DFT results

At the r²SCAN level, a N–N defect pair ($\mathrm{N_{O}}$–$\mathrm{N_{O}}$) in o-HfO$_{2}$ in No. 29 (in its lowest form at each charge) (remark: the supercell may bias an open shell's anisotropy; not checked against measurements) shows a lowest principal value of the elastic dipole (positive if it expands the crystal) (charge +1, Fermi level at the valence band top) of 1.5 eV, a middle principal value of the elastic dipole (positive if it expands the crystal) (charge +1, Fermi level at the valence band top) of 8.0 eV and a highest principal value of the elastic dipole (positive if it expands the crystal) (charge +1, Fermi level at the valence band top) of 14.4 eV.

At the HSE06 ΔSCF on r²SCAN+rVV10 geometries level, an N atom (bonded to 3 C; one of 2 alike) of intact adsorbed 1,3-dimethylimidazol-2-ylidene on amorphous SiO2 with 4.1 F per nm² (coverage 0.69 per nm²) (remark: its lab check passed, but had no case like this; one small patch, and a learned potential made the glass; the surface is metastable, as it has a lower form) shows a core-level N 1s binding energy (from the vacuum level of the adsorbate-free surface, calibrated to one measured line) of 407.35 eV.